Simulation summary

According to r²SCAN, a neutral O vacancy (site 4 of 4) in WTiIr2O8 [Cmm2] (24-atom cell) has a mean outward displacement of first-shell atoms from the defect site of -0.105 Å and a maximum change in position of a host atom of 0.353 Å.

According to SCAN, a neutral missing Al atom (site 1 of 2) in Ga4Al3Sb7 [P1] (28-site supercell) has a computed largest energy gap near the Fermi level of 0.470 eV and a computed highest occupied to lowest unoccupied eigenvalue gap of 0.000 eV.

At the r²SCAN level, a neutral missing Sn atom in Sr5Ga2Sn [Fmmm] (32-site supercell) shows a mean outward displacement of first-shell atoms from the defect site of 0.087 Å and a maximum change in position of a host atom of 0.164 Å.

At the MS-B86bl level, a (11-20) slab of SrIrZn2 [R-3m] (slab thickness = 8.6 Å) (remark: doubtful: it includes the strain energy of another functional's geometry) shows a surface energy σ of 1.0 J m-2.

At the r²SCAN level, a (010) slab of Mg2Rh3Si [Cmmm] (slab thickness = 12.7 Å) shows an average nearest-neighbor distance of 2.547 Å, a vertical distance between the film's topmost and bottommost nuclei of 11.02 Å and a minimum distance between any two atoms of 2.465 Å.

According to HSE, Cr2Al [P-3m1] (remark: doubtful: it includes the strain energy of another functional's geometry) has a ΔEf of 0.5 eV per atom. In experiments on Cr2Al (C11, I4/mmm), the formation enthalpy is -32.7 kJ/mol.

At the AM05 level, Hf replacing Sc (site 3 of 3) in Sc5AlN6 [P-3m1] (1 of 20 replaced) (remark: doubtful: it includes the strain energy of another functional's geometry) shows a substitution energy of -0.8 eV.

At the HISS level, Ni substituting for Al (site 2 of 3) in La2PtPd3Al4 [P-4m2] (1 in 16) shows a density of states within about 0.4 eV of the Fermi energy of 0.560 states/eV per atom.

At the PET-OMAD-S (machine-learned potential) level, La2AgSi2 [C2/m] shows a bulk modulus of 67 GPa.

At the HSE level, a (100) slab of InAl4PSb4 [I-4] (slab thickness = 9.6 Å) shows a computed direct gap Eg,dir of 1.011 eV.

According to PET-MAD-S 1.6 (machine-learned potential), Sn replacing Bi in La2AsBi [R-3m] (1 of 7 replaced) has a substitution energy of 1.3 eV.

According to HSE, Ta substituting for Hf in HfNiAuAl [P-3m1] (1 in 8) has a substitution energy of 1.3 eV.